DFT results

Ge1 Ni2 Si1 (Pmc2$_{1}$, orthorhombic) was studied in SevenNet-0 (machine-learned potential), where its shear modulus (Hill average) equals 35.45 GPa and its Young's modulus (Hill average) equals 98.51 GPa.
Within GGA-PBEsol, As1 I1 Ni2 (P$\bar{6}$m2, hexagonal) (remark: doubtful: it includes the strain energy of another functional's geometry) is found to have a formation energy of -0.06 eV per atom.
Within PBE+D3(BJ), the (11$\bar{2}$0) surface plane of wurtzite cadmium telluride (t$_{film}$ = 4.7 Å) is found to have an electron affinity of 3.37 eV. Experiment gives CdTe (cubic, F-43m) an electron affinity of 4.28 eV.
Within LDA, the (010) surface plane of CrB-type ZrNi (t$_{film}$ = 19.7 Å) (remark: doubtful: it includes the strain energy of another functional's geometry) is found to have a surface energy of 1.91 J/m².
CuCrSe2 (R3m) was studied in GGA-PBE, where its net magnetic moment equals 0.75 μB per atom.
A neutral oxygen interstitial in Al1 Ga1 In2 O6 (P$\bar{6}$m2, hexagonal) (30-atom supercell, elemental reference states) was studied in PBE+D4 (remark: doubtful: it includes the strain energy of another functional's geometry), where its formation energy equals 1.87 eV.
Within GGA-PBEsol, Ge1 Hf3 O16 Si4 (P1, triclinic) is found to have a volume of 17.4 Å³ per atom.
A neutral magnesium vacancy (site 1 of 4) in magnesium sulfide (P6$_{3}$mc, hexagonal) (48-site supercell) was studied in revPBE, where its net spin moment of the cell equals 1.989 μB and its largest spin moment on one atom equals 0.289 μB.
Within HSE06@PBE, the (100) surface plane of t-hafnium oxide (t$_{film}$ = 8.9 Å) is found to have a calculated band gap of 4.82 eV. Measurements on bulk HfO2 (phase not stated) find a band gap of 5.65 eV (300 K).
Within LDA, substitutional tungsten on the niobium site in Co3 Nb1 (P6$_{3}$/mmc, hexagonal) (on 1 of 6 sublattice sites) (remark: doubtful: it includes the strain energy of another functional's geometry) is found to have a substitution energy of 0.19 eV.
Within GGA-PBEsol, a neutral oxygen vacancy (next to 2 Zr) in Ba2 O6 Sn1 Zr1 (P4/mmm, tetragonal) (30-site supercell) (remark: doubtful: the moment doesn't fit the electron count, so bands are partly filled on this k-mesh) is found to have a net spin moment of the cell of 0.542 μB and a largest spin moment on one atom of 0.036 μB.
Substitutional oxygen on the fluorine site (2-fold site) in As3 F3 Y4 (P2/m, monoclinic) (with 16.7% oxygen) was studied in HSE, where its calculated widest gap near the Fermi level equals 0.557 eV and its calculated gap between filled and empty levels equals 0.000 eV.